Calculated properties

optB88-vdW//r²SCAN+rVV10 gives the reaction OH* + HexSH → C6H13S* + H2O (HexSH = hexanethiol) on amorphous SiO₂ with 4.1×10¹⁴ OH/cm² (1.45 nm² supercell) (remark: not checked against measurements; one patch of a glass that a learned potential made; the slab has a lower form) a ΔE_rxn (separated reactants → adsorbed products) of -0.28 eV, a reaction energy to the fully separated products, referenced to the separated reactants of 0.10 eV, an overall reaction energy, separated reactants to separated products (annealed surface) of -0.02 eV and an energy cost of desorbing the volatile by-product of 0.39 eV.
optB88-vdW//rev-vdW-DF2 gives the surface reaction CHCHCHCHCCH_ads → CHCHCHCCH_ads + CH_ads at the Al-terminated (001) surface of θ-CuAl₂ (remark: not checked against measurements) a ΔE of reaction with adsorbates at infinite separation of -0.07 eV.
r²SCAN+rVV10//rev-vdW-DF2 gives CH₃CH₂C(O)CHCHC* dissociation to CH₃CHC(O)CHCHC* + H* at the (211) surface of rhodium (remark: not checked against measurements; the slab's lower magnetic state isn't used) a ΔE of reaction with adsorbates at infinite separation of -0.28 eV.
RPBE//rev-vdW-DF2 gives RuH₂* dissociation to RuH* + H* at the (0001) surface of ruthenium (remark: this method puts whole depositions too far uphill) a ΔE of reaction with adsorbates at infinite separation of -0.15 eV.
r²SCAN+rVV10//rev-vdW-DF2 predicts that the reaction AlH2(Cp)* → AlH2* + (Cp)* on Al-terminated RuAl(100) (remark: this method puts whole depositions too far uphill) has a ΔE of reaction with adsorbates at infinite separation of 0.46 eV.
RPBE//r²SCAN+rVV10 predicts that the reaction PhSH → S* + C6H5* + H* (in which further bonds part too; PhSH = benzenethiol) on clean W(110) (1.13 nm² supercell) (remark: not checked against measurements; other bonds change too) has a ΔE_rxn (separated reactants → adsorbed products) of -4.12 eV.
optB88-vdW//rev-vdW-DF2 predicts that SiFCH₃* dissociation to SiCH₃* + F* at the (111) surface of iridium (remark: not checked against measurements) has a ΔE of reaction with adsorbates at infinite separation of 1.10 eV.
optB88-vdW//rev-vdW-DF2 predicts that HCO* dissociation to CH* + O* at the (0001) surface of cobalt (remark: not checked against measurements) has a ΔE of reaction with adsorbates at infinite separation of -0.83 eV.
rev-vdW-DF2 gives the reaction Al(C2H5)(CH3O)* → Al(C2H5)* + CH3O* on Al-terminated Al3Ta(110) (remark: this method puts whole depositions too far uphill) a ΔE of reaction with adsorbates at infinite separation of 0.62 eV.
ωB97M-V//r²SCAN+rVV10 predicts that the reaction Mo(MeCp)(CO)2(NO) → Mo(MeCp)(CO)(NO)* + CO (Mo(MeCp)(CO)2(NO) = dicarbonyl(methylcyclopentadienyl)(nitrosyl)molybdenum) at a full inhibitor layer of acetylacetone (enol) (bound by Hacac + NH2* → C5H7O2* + NH3; 3.4 per nm²), less one molecule per cell, on amorphous Si₃N₄ with 4.3×10¹⁴ cm⁻² NH₂ and 4.3×10¹⁴ cm⁻² NH (1.16 nm² supercell) (remark: not checked against measurements; its edge-sharing tetrahedra may be unusually reactive; one patch of a glass that a learned potential made; the slab has a lower form) has a ΔE_rxn (separated reactants → adsorbed products) of 0.56 eV and a reaction energy to the fully separated products, referenced to the separated reactants of 0.81 eV.
r²SCAN+rVV10 predicts that the reaction Hf(MeCp)2Me(OMe) → Hf(MeCp)2(OMe)* + Me* (Hf(MeCp)2Me(OMe) = methoxo(methyl)bis(methylcyclopentadienyl)hafnium) at a full inhibitor layer of pyridine (bound by pyridine → C5H4N* + ½ H2; 4.7 per nm²), less one molecule per cell, on clean Cu(111) (1.48 nm² supercell) (remark: not checked against measurements; a product has no bond to the surface, and might desorb) has a ΔE_rxn (separated reactants → adsorbed products) of 0.28 eV.
r²SCAN+rVV10//rev-vdW-DF2 gives scission of surface-bound Al(CH₂CHCH₂)(CH₃)₂ into surface-bound Al(CH₂CHCH₂)(CH₃) and CH₃ on the Al/Ni termination of NiAl(110) (remark: this method puts whole depositions too far uphill) a ΔE of reaction with adsorbates at infinite separation of 0.07 eV.
optB88-vdW//rev-vdW-DF2 predicts that MoO₂(ads) → MoO(ads) + O(ads) on Mo(110) at an O precoverage of 10.7 nm⁻² (surface cell area 1.12 nm²) (remark: this method puts whole depositions too far uphill; the layer rearranges into a higher form than its reference, and a lower one may exist; an adsorbed state may be short-lived; the layer has a lower arrangement that the search missed) has a ΔE of reaction with adsorbates at infinite separation of -0.61 eV.
r²SCAN+rVV10//rev-vdW-DF2 predicts that scission of surface-bound CHOH into surface-bound CH and OH on the Al/Co termination of CoAl(110) (remark: not checked against measurements; the slab's lower magnetic state isn't used) has a ΔE of reaction with adsorbates at infinite separation of -1.54 eV.
optB88-vdW//rev-vdW-DF2 predicts that the dissociation of SiIN(C(CH₃)(NCH₃))(CH₃)* into SiN(C(CH₃)(NCH₃))(CH₃)* and I* on Ni/Si-terminated NiSi(111) (remark: not checked against measurements) has a ΔE of reaction with adsorbates at infinite separation of -0.86 eV.
RPBE//rev-vdW-DF2 predicts that amidine formation on Ni(111) via Me-amd(ad) + NH₃(ad) → HMe-amd(ad) + NH₂(ad) (HMe-amd: N,N'-dimethylacetamidine, Me-amd: N,N'-dimethylacetamidinate) (remark: not checked against measurements) has a ΔE of reaction with adsorbates at infinite separation of 0.68 eV.
optB88-vdW//rev-vdW-DF2 predicts that the reaction SiI3* → SiI2* + I* on Si-terminated C49-TiSi2(021) (axes a < c < b) (remark: not checked against measurements; the surface itself rearranges; an adsorbate has partly split) has a ΔE of reaction with adsorbates at infinite separation of -0.64 eV.
r²SCAN+rVV10 gives the reaction MoOF4 → MoOF3* + F* at a full inhibitor layer of aniline (bound by aniline + OH* → C6H6N* + H2O; 4.5 per nm²) on amorphous Al2O3 with 7.2 OH per nm² (1.11 nm² cell) (remark: not checked against measurements; in the adsorbed product the ligand only bridges to the surface; one patch of a glass that a learned potential made; the slab has a lower form) a ΔE_rxn (separated reactants → adsorbed products) of -0.33 eV.
rev-vdW-DF2//r²SCAN+rVV10 predicts that the reaction SiH2* → Si* + H2(g) (elimination from an adsorbed fragment; the group's H leaves with one of its own H atoms) bridging the two atoms of one dimer (Ge and Ge) on Ge(001)-(2×1) with no spectator adsorbates around the reaction site (2.56 nm² surface cell) (remark: not checked against measurements) has a reaction energy with products at infinite separation of 1.02 eV, a reaction energy to the adsorbed products, before desorption of 0.97 eV and an energy needed to release the adsorbed product into the gas phase of 0.05 eV.
rev-vdW-DF2//r²SCAN+rVV10 predicts that the reaction SiHCl2* → SiCl2* + H* (decomposition of an adsorbed fragment; the group's H moves to a surface Si atom that is three or more bonds from its site, and its Si atom bonds to a surface Si atom that is two bonds from its site) at the two atoms of one dimer (Si-SiHCl2 and Si-H) on otherwise clean Si(001)-2×1 (2.36 nm² cell) (remark: not checked against measurements) has a reaction energy, E(products) − E(reactants) of -0.85 eV.
rev-vdW-DF2 gives SiH₃SiH₂SiH₂(ads) → SiH₂SiH₂(ads) + SiH₃(ads) on δ-Ni₂Si(100) with Ni termination, axes b < a < c (remark: not checked against measurements; an adsorbate has partly split) a ΔE of reaction with adsorbates at infinite separation of -0.64 eV.
optB88-vdW//rev-vdW-DF2 predicts that the SiCl₂F₂* → SiClF₂* + Cl* step on the Si-terminated IrSi(011) slab (axes b < a < c) (remark: not checked against measurements) has a ΔE of reaction with adsorbates at infinite separation of -1.49 eV.
RPBE//rev-vdW-DF2 gives F atom transfer from adsorbed Al(CH₃)ClF to the Al-terminated Al₃Ti(110) surface, leaving Al(CH₃)Cl* (remark: this method puts whole depositions too far uphill) a ΔE of reaction with adsorbates at infinite separation of 0.39 eV.
RPBE//r²SCAN+rVV10 gives the ligand transfer F* + Ga(CH3)3 → CH3* + GaF(CH3)2, which hands CH3 to a top Ga atom (originally bonded to 3 F and 2 O) on fluorinated beta-Ga₂O₃(010), 11.6 F/nm² (1.37 nm² surface cell) (remark: not checked against measurements; the product has a lower form; the surface is metastable, as it has a lower form) an energy of the separated products relative to the separated reactants of 0.22 eV and an energy of the desorbed gaseous product relative to its adsorbed state of 1.61 eV.
HSE06-D3(BJ)//r²SCAN+rVV10 gives the reaction O-H* + TiCl4 → O-TiCl3* + HCl at a full inhibitor layer of bis(dimethylamino)dimethylsilane (bound by SiMe2(NMe2)2 + H* → SiC4H12N* + C2H7N; 2.0 per nm²) on amorphous TiO₂ with 4.1×10¹⁴ OH/cm² (1.46 nm² supercell) (remark: not checked against measurements; one patch of a glass that a learned potential made) a reaction energy to the fully separated products, referenced to the separated reactants of 0.29 eV.
rev-vdW-DF2 predicts that the reaction SiN(CH3)2* → N(CH3)2* + Si* on Si-terminated NbSi2(10-12) (remark: not checked against measurements) has a ΔE of reaction with adsorbates at infinite separation of -0.16 eV.
PBE0-D3(BJ) on r²SCAN+rVV10 geometries gives the reaction Si-H + HBr → Si-Br + H2 of one molecule with one Si-H bond in a-SiN:H with 20 at.% H (Si₄₄N₆₂H₂₆ model) (single site chosen for low TS energy, bond length: 1.48 Å, attacked Si coordination: H 1.48 Å, N 1.74 Å, N 1.75 Å, N 1.78 Å, leaving H coordination: 1 Si) (remark: the same calculation in r2SCAN+rVV10 missed its lab check on reaction energies; the glass is a bond-switching model) a net reaction energy (zero at infinitely separated molecule and glass, byproduct evolved as free gas, exothermic negative) of -0.92 eV.
r²SCAN+rVV10 gives the reaction B-O + HCl → B-Cl + H-O of one molecule with one B-O bond in borophosphosilicate glass with three B and two P to 14 Si (modelled as Si28B6P4O75) (mean over 3 typical bonds) (remark: this method missed its lab check on reaction energies; the glass is a bond-switching model; at some sites the attacked bond doesn't fully break) an E(product) − E(empty glass) − E(free molecule) of 0.44 eV.
optB88-vdW//rev-vdW-DF2 gives the reaction (Cp)* → cyclo[CCHCHCHCH]* + H* on Al-terminated γ-TiAl(110) (remark: not checked against measurements) a ΔE of reaction with adsorbates at infinite separation of 0.01 eV.
rev-vdW-DF2//r²SCAN+rVV10 predicts that the etch step *NH2 + *NH → *N + NH3(g) (NH3 forming from NH2 and a neighbouring NH; once the site has reacted with 3 HCl) on bare GaN(10-10) (0.99 nm² cell) (remark: not checked against measurements; the initial surface may have a lower form) has an energy of reaction to form the isolated products of 3.75 eV and a reaction energy (to the adsorbed products, before desorption) of 2.44 eV.
rev-vdW-DF2 predicts that SiICH₂CHCH₂* → CH₂CHCH₂* + SiI* on Si-terminated RhSi(011) (MnP-type, b < a < c) (remark: not checked against measurements) has a ΔE of reaction with adsorbates at infinite separation of 0.30 eV.
RPBE//rev-vdW-DF2 gives *CH₂CHCHC → *CHCHCHC + *H on the Al/Sc-terminated Al₃Sc(111) facet (remark: not checked against measurements) a ΔE of reaction with adsorbates at infinite separation of -0.21 eV.